First-principles data

non-crystalline In–Ga–Zn oxide with [In]:[Ga]:[Zn] = 5:1:6, O atom (bonded to 2 In and 1 Zn; to 2 In and 2 Zn without the defect; 3.58 Å from the defect) at interstitial H (charge -1; as a hydroxyl; nearest metals In at 2.5 Å, In at 2.6 Å, Zn at 2.6 Å, Zn at 2.7 Å and In at 2.9 Å) | HSE06 on r²SCAN geometries (remark: such values missed their lab check; a learned potential made the glass; it may ionize in a larger cell; metals trap two of the electrons, and in HSE06 such forms are almost never as stable as charge +1; includes a lasting rearrangement of the glass; the sign means little, as η is near 1) | ¹⁷O QCC (C_Q): 3.50 MHz
amorphous phase of InGaZnO4 (3 K/ps quench), Ga atom (bonded to 4 O; 3.98 Å from the defect) at an O vacancy (charge 0; the missing O was bonded to 2 Ga and 1 Zn; nearest metals Ga at 1.4 Å, Zn at 1.4 Å, Ga at 2.1 Å, Zn at 3.5 Å and Zn at 3.6 Å) | r2SCAN (remark: not checked against measurements; a learned potential made the glass; with the core hole its sign may differ) | initial-state Ga 1s binding energy relative to the average for gallium in the defect-free film: -0.11 eV | ΔE_B(Ga 1s, initial state) with respect to the same site in the defect-free cell: 0.01 eV
formation of HBr and SiH2(OH)(SiH3) from H2O and SiH2Br(SiH3) in aqueous solution, undissociated molecules at 1 mol/L in pure water, no explicit solvent | LC-ωPBE-D3(BJ)/SMD//B3LYP-D4 (remark: checked against only a few measurements) | ΔG_rxn at 25 °C: 14.2 kJ/mol
nitrogen incorporated in place of oxygen in an amorphous oxide of In, Ga and Zn in the atomic ratio 1:1:4, at an O site originally bonded to Zn at 1.90 Å, Zn at 1.91 Å, In at 2.07 Å, Fermi level at the conduction band minimum, against ½N2 and ½O2 | DD-PBE0 (remark: a learned potential made the glass; not checked against measurements, and a related check on crystals missed; one site in one model; may include the glass's own relaxation) | formation energy at charge -1: 3.34 eV
bare RuAl(110) surface, C atom (in C4H4S; bonded to H, C and S, and to Al and Ru of the surface) of reacted thiophene (rearranged), coverage 1.00 per nm² | r²SCAN ΔSCF on r²SCAN+rVV10 geometries (remark: its lab check passed, but had no case like this; other products may be lower) | E_B(C 1s) (E_F = 0, calibrated to one experimental line): 284.43 eV
Si_Sc in Al3Sc(111) (Al/Sc-terminated, site depth 0.2 Å) | RPBE on rescaled rev-vdW-DF2 geometries (remark: the same calculation in rev-vdW-DF2 missed its lab check on pure metals) | Si-for-Sc substitution energy vs. solid silicon and scandium: 2.24 eV | energy of segregation from the corresponding site 4.9 Å deep to this site (negative if favorable): -0.71 eV
bare TiN(100) surface, reaction Ru(EtCp)(dmpd) → Ru(EtCp)* + dmpd* (Ru(EtCp)(dmpd) = (2,4-dimethylpentadienyl)(ethylcyclopentadienyl)ruthenium) at a full inhibitor layer of acetylacetone (enol) (bound by Hacac → C5H7O2* + ½ H2; 3.4 per nm²), 1.78 nm² cell, gas at 10 Pa | transition-state theory on optB88-vdW//r²SCAN+rVV10 (remark: not checked against measurements; a surface atom is drawn up, over an unknown barrier; from a constrained structure, not a true saddle; its electronic state is in doubt; the final products' energy is unknown; with estimated vibrations) | log10 of the net rate per site in s⁻¹ at 150 °C, ignoring competing reactions: -75.2 | log10 of the net rate per site in s⁻¹ at 250 °C, ignoring competing reactions: -61.2 | log10 of the net rate per site in s⁻¹ at 350 °C, ignoring competing reactions: -51.6
cubic CoSi2 (Fm-3m, no. 225), freestanding 0.71-nm-thick (100)-oriented thin film, 5 atomic layers, both faces Si-terminated, with 7.1 F atoms/nm² adsorbed in an ordered layer on the top face | RPBE on rescaled r²SCAN geometries (remark: not checked against measurements) | energy of adsorption per fluorine atom from 1/2 F2, negative when bound, neglecting zero-point vibrations: -3.93 eV